r2SCANh gives ClIn₇MoP₁₅Sn₄Zn₄ (P1) a net magnetization of 0.00 Bohr magnetons per atom.
r2SCAN predicts that the (010) surface of Th4Ge3Bi (Cmcm) (remark: on (010), next to Th) has a r2SCAN final-state (FS) energy of NH₃ split into neighbouring adsorbates of 0.09 eV.
r2SCAN predicts that ReOs (Pmma) has a ΔEf of -0.10 eV/atom.
HSE06 predicts that Al₁₅AsO₄₀Ti₈ (Pm) has a net magnetization of 0.00 Bohr magnetons per atom.
r2SCAN predicts that the (101) surface of Au₄BaRb₂ (I-42d) has an E_surf of 0.26 J m⁻².
HSE06 gives BeMgTe₄Zn₂ (I-42m) a calculated VBM–CBM gap of 2.75 eV.
HSEsol gives CdZnTe2 (P-4m2) a net magnetization of 0.00 Bohr magnetons per atom.
r2SCAN+rVV10 gives AgKLiS₄Sb (P3₁) a calculated density of 3.36 g cm⁻³, an energy relative to the most stable decomposition products of 9 meV atom⁻¹ and a cohesive energy per atom of 3.35 eV/atom.
HSE06 gives CrSnF7 (C2221) a calculated VBM–CBM gap of 5.44 eV.
r2SCAN predicts that LiCu2BeAlTe4 (Pnma) has a ΔEf of -0.43 eV/atom.
r2SCAN predicts that the (210) surface of OV₃ (P4₂/mnm) has an E_surf of 2.19 J m⁻².
r2SCAN+U predicts that FeLi₂O₂ (C2/m) has a bulk modulus K of 107 GPa.
r2SCAN predicts that the (021) surface of CdPt3O6 (Cmmm) (on: cation) has a H₂O adsorption energy (ΔE_ads) at a cationic metal or metalloid center of -1.16 eV, a NH₃ adsorption energy (ΔE_ads) at a cationic metal or metalloid center of -1.82 eV and a relative energy of adsorption ΔEad(H₂O) − ΔEad(NH₃) at a surface metal or metalloid ion of 0.66 eV.
r2SCAN+D4 gives GeTe₂Ti₂ (P-3c1) an energy barrier for interlayer sliding of 0.31 meV/Å² and a sliding barrier ΔE_slide (larger value if there are two inequivalent gaps) of 0.31 meV/Å².
HSE06 gives GeHo₂MgO₆ (P2₁/c) (remark: 4f levels left out) a calculated VBM–CBM gap of 6.71 eV.
r2SCAN gives the (100) surface of α-AsRh₂ an E_surf of 1.77 J m⁻².
PBEsol gives KLa₄O₄Te₃Tl (Cmmm) a ΔEf of -2.46 eV/atom.
r2SCAN predicts that C₂GdO₄Ti₄ (P2/m) has a ΔEf of -2.43 eV/atom.
r2SCAN for the defects, against the other code's G0W0 band edges gives tellurium(VI) oxide (Cmcm) a Fermi-level limit for hole doping measured upward from the one-shot GW valence band top of 1.58 eV and a depth of the n-type pinning level below the G₀W₀ quasiparticle CBM of -1.97 eV.
HSE06 gives CaF₆Sn (P4₂/m) a calculated VBM–CBM gap of 7.22 eV.
r2SCAN+U predicts that CrLaMnO₈Sr₃ (Amm2) has a ΔEf of -2.97 eV/atom.
r2SCAN gives the (0001) surface of Al₁₉Co₈Li₉ (P-31m) (spin polarization neglected) an E_surf of 1.37 J m⁻².
r2SCAN gives Lu₂Mn₃O₇ (Pnnm) a cell volume per atom of 12.1 Å³ per atom.
r2SCAN predicts that the (010) surface of RhIrO4 (Cmmm) has an E_surf of 1.43 J m⁻².